Q: What does DFT (PBEsol) give for tetragonal perovskite lead(II) titanate?
A: The a-axis length is 3.874 Å, the length of lattice vector c is 4.197 Å, the ρ is 7.989 g/cm^3 and the ⟨dNN⟩ is 1.998 Å.
In the lab, it shows a = 3.903, c = 4.144 Å (tetragonal perovskite, 298 K) and a density of 7.9 g/cm³ (single crystal).

Task: estimate the DFT (r2SCAN) result for Sn2PbSeTe2 in P3m1 (remark: doubtful).
Answer: ⟨dNN⟩ 3.103 Å and length of lattice vector c 10.94 Å

Task: estimate the DFT (PBE) result for Pt5InAs in P4/mmm.
Answer: V/N 16.8 Å³/atom

Task: estimate the DFT (PBE) result for SnPb3TeSe3 in Cm.
Answer: enthalpy of formation -0.48 eV per atom